We ran LAK on r2SCAN geometries on an In atom (bonded to 6 O; 3.54 Å from the defect) at interstitial H (charge -1; as H on metal; nearest metals In at 1.9 Å, Zn at 2.0 Å, In at 2.0 Å, Ga at 3.2 Å and In at 3.5 Å) in In-Ga-Zn oxide (amorphous, 4:1:1 metal atomic ratio) (remark: such values missed their lab check, which had only other elements; a learned potential made the glass; usually not the lowest form at this charge) and found that its quadrupole coupling C_Q of ¹¹⁵In is 233 MHz.
We ran HSE06 on r2SCAN geometries on an In atom (neighbours O at 2.10, 2.11, 2.16, 2.18 and 2.22 Å; nearest metal Ga at 3.14 Å; 2.83 Å from the defect) at interstitial H (charge 0; as H on metal; nearest metals Zn at 1.9 Å, Zn at 1.9 Å, In at 2.8 Å, In at 3.0 Å and Ga at 3.2 Å) in amorphous In-Ga-Zn oxide (In:Ga:Zn = 2:3:1) (remark: a learned potential made the glass; this form is never the stable one in HSE06) and found that its net s spin on the atom (in its PAW sphere) is -0.001 electrons, its net p spin on the atom (in its PAW sphere) is -0.001 electrons and its net d spin on the atom (in its PAW sphere) is 0.001 electrons.